Simulation summary

Calculations on tricarbonyl(cycloheptatriene)molybdenum adsorbed on a full inhibitor layer of (dimethylamino)trimethylsilane (bound by SiMe3(NMe2) + H* → SiC3H9* + C2H7N; 2.8 per nm²) on amorphous SiO$_2$ film surface with an areal OH density of 4.1/nm² (1.45 nm² surface unit cell, gas-phase pressure of 10 Pa) with transition-state theory on rev-vdW-DF2//r2SCAN+rVV10 (remark: not checked against measurements; one patch of a glass that a learned potential made; the slab has a lower form; with estimated vibrations) yield a log10 of the equilibrium fractional coverage by the intact molecule, ignoring reactions (250 °C) of -9.8. With r2SCAN meta-GGA, we obtain for a manganese dopant on a tin site in cassiterite (SnO$_2$) a unpaired electrons (charge 0) of 3 and a local moment on the Mn atom (charge 0, in its PAW sphere) of 2.88 μB. Calculations on the reaction 1/2 S2(g) → S(surface) on Mo(110) + 4.8 S/nm² (adsorbed on the bare surface) (in-plane supercell area: 0.84 nm2) with r2SCAN+rVV10 (remark: this method missed its lab check) yield a mean reaction energy (from zero up to this coverage) of -3.99 eV and a mean reaction energy (from 3.6 per nm² up to this coverage) of -3.59 eV. Calculations on an arsenic dopant on a zinc site in ZnO (energetically preferred configuration in each charge state) with HSE06 hybrid DFT (remark: not checked against measurements) yield a lowest principal value of the elastic dipole (positive if it expands the crystal) (charge +1, Fermi level at the valence band top) of 5.0 eV, a middle principal value of the elastic dipole (positive if it expands the crystal) (charge +1, Fermi level at the valence band top) of 5.0 eV and a highest principal value of the elastic dipole (positive if it expands the crystal) (charge +1, Fermi level at the valence band top) of 10.2 eV. With rev-vdW-DF2, we obtain for the reaction AlCpI* → AlI* + (Cp)* on Al/Sc-terminated Al3Sc(111) a Al-C distance in the transition state (breaking bond) of 2.23 Å, a magnitude of the transition state's imaginary frequency (rigid slab) of 58 cm-1 and a zero-point correction to the forward barrier of -0.03 eV. With PBEsol on rescaled r2SCAN geometries, we obtain for an unsupported 1.12-nm-thick nanosheet with (10-10) faces, made of MoP [P-6m2, #187] (thickness: 8 atomic layers, termination: asymmetric (P on top), adsorbate: H (ordered, top side only), coverage: 9.7 atoms/nm²) a density of states at the Fermi level (per atom of the conductor) of 0.536 states/(eV atom). Calculations on a neutral Y atom interacting with a neutral Re atom in vacuum (state: lowest found, energy reference: free atoms) with scalar-relativistic CCSD(T) (remark: not checked against measurements; lacks spin-orbit coupling, which matters here) yield an interaction energy (1.1 Å apart) of 138.2 eV, an interaction energy (1.2 Å apart) of 85.26 eV, an interaction energy (1.3 Å apart) of 52.22 eV, an interaction energy (1.4 Å apart) of 31.36 eV, an interaction energy (1.5 Å apart) of 18.24 eV and an interaction energy (1.6 Å apart) of 10.16 eV. With LAK with a full core hole on r2SCAN geometries, we obtain for an O atom (neighbours Ga at 1.83 Å (which has 4 O), Zn at 1.94 Å (5 O), Zn at 2.05 Å (6 O), In at 2.61 Å (6 O)) in amorphous InGaZnO4 (defect-free, quenched sample 7, 1 eV broadening, energy scale calibrated to ZnO's measured peak) (remark: such values missed their lab check; a learned potential made the glass) an onset of the O K-edge absorption (where the cross-section reaches 0.25 Mb) of 531.83 eV, a centroid of the O K-edge absorption (over 528 to 548 eV) of 538.60 eV, a peak energy of the O K-edge absorption (1st of 4 peaks) of 535.2 eV, a peak energy of the O K-edge absorption (2nd of 4 peaks) of 536.6 eV, a peak energy of the O K-edge absorption (3rd of 4 peaks) of 538.6 eV and a peak energy of the O K-edge absorption (4th of 4 peaks) of 545.7 eV. Calculations on the elementary step CH$_2$CHCHO* + * → CH$_2$CHCO* + H* on Rh(111) with r2SCAN+rVV10//rev-vdW-DF2 (remark: not checked against measurements; the slab's lower magnetic state isn't used) yield a reaction energy (each species adsorbed separately) of -0.28 eV. With BEEF-vdW on rescaled rev-vdW-DF2 geometries, we obtain for bromine replacing one silicon atom in the topmost atomic plane of the cobalt/silicon-terminated (100) surface of CoSi (Br shifts off the site during geometry optimization) (remark: the same calculation in rev-vdW-DF2 missed its lab check on pure metals; the clean slab may be magnetic) a substitution energy (Br taken from gaseous HBr minus ½ H2, Si returned to solid Si) of 0.16 eV. With r2SCAN meta-GGA, we obtain for a boron dopant on a dysprosium site in Dy$_2$O$_3$ [Ia-3, #206] (at the 8a Wyckoff position with 6 O nearest neighbours, average distance 2.28 Å) (remark: this charge state isn't settled) a distance from the B atom to its nearest neighbour, O (charge +4) of 1.41 Å, a displacement of the B atom from the lattice site (charge +4) of 1.15 Å, a distance from the B atom to its nearest neighbour, O (charge +3) of 1.40 Å, a displacement of the B atom from the lattice site (charge +3) of 1.19 Å, a distance from the B atom to its nearest neighbour, O (charge +1) of 1.39 Å and a displacement of the B atom from the lattice site (charge +1) of 1.22 Å. With PBE0-D3(BJ)//ωB97X-D3(BJ), we obtain for the gas-phase ion-pair formation e⁻ + Hnacnac → CH3NHCCHC(CH3)NCH3⁺ + CH3⁻ + e⁻ (parent molecule: N,N'-dimethyl-2,4-pentanediimine (enamine)) (remark: not checked against measurements) a thermochemical threshold energy at 0 K of 10.25 eV. With r2SCAN meta-GGA, we obtain for an In atom (bonded to 5 O; to 6 O without the defect; 2.52 Å from the defect) at interstitial H (charge +1; as a hydroxyl; nearest metals In at 2.5 Å, In at 2.6 Å, In at 2.7 Å, In at 2.7 Å and In at 2.7 Å) in amorphous In$_2$O$_3$ (remark: such values missed their lab check, which had only other elements; a learned potential made the glass) a quadrupole coupling C_Q of ¹¹⁵In of 184 MHz and a field-gradient asymmetry η of 0.67. Calculations on the gas-phase ion-pair formation e⁻ + GeMe3(NH2) → GeMe3⁺ + NH2⁻ + e⁻ with B2GP-PLYP-D3(BJ)//ωB97X-D3(BJ) (remark: not checked against measurements) yield a thermochemical threshold energy at 0 K of 9.39 eV. With transition-state theory on r2SCAN+rVV10, we obtain for the reaction [C6H6N]* + Ru(PhEt)(Et-chd) → [C6H6N]Ru(PhEt)* + Et-chd (Ru(PhEt)(Et-chd) = (1-ethyl-1,4-cyclohexadiene)(ethylbenzene)ruthenium) at a full inhibitor layer of aniline (bound by aniline → C6H6N* + ½ H2; 1.9 per nm²) on pristine Ru(0001) (1.57 nm² surface unit cell, gas-phase pressure of 10 Pa) (remark: not checked against measurements; a spectator ligand has slipped on or left its metal; from a constrained structure, not a true saddle; the true top may be higher; with estimated vibrations) a log10 of the net rate per site in s⁻¹, ignoring competing reactions (150 °C) of -5.0, a log10 of the net rate per site in s⁻¹, ignoring competing reactions (250 °C) of -4.1 and a log10 of the net rate per site in s⁻¹, ignoring competing reactions (350 °C) of -3.4. Calculations on the reaction Si-O + H2 → Si-H + H-O of one molecule with one Si-O bond in amorphous SiO$_2$ containing one OH for every six silicon atoms (simulated as Si$_{36}$O$_{75}$H$_6$) (for one 1.63 Å Si–O bond selected for low product energy, attacked Si coordinated by 4 O, leaving O by 2 Si, Si–O–Si angle 125°) with PBE0-D3(BJ) on r2SCAN+rVV10 geometries (remark: the same calculation in r2SCAN+rVV10 missed its lab check on reaction energies; the glass is a bond-switching model) yield a reaction energy (from the free gas and the empty glass, negative if favourable) of 0.51 eV.